First-principles data

amorphous HfO$_2$ film surface with an areal OH density of 6.7/nm², reaction O-[C3H9Si]* + LaCp3 → O-La(C5H5)2* + [C3H9Si]C5H5 (LaCp3 = tris(cyclopentadienyl)lanthanum) at a full inhibitor layer of (dimethylamino)trimethylsilane (bound by SiMe3(NMe2) + H* → SiC3H9* + C2H7N; 2.5 per nm²), less one molecule per cell,, A = 1.19 nm² per cell | r²SCAN+rVV10 (remark: not checked against measurements; a spectator ligand has slipped on or left its metal; one patch of a glass that a learned potential made) | transition-state energy (relative to the separated reactants): 1.25 eV | activation barrier (from the adsorbed state): 2.53 eV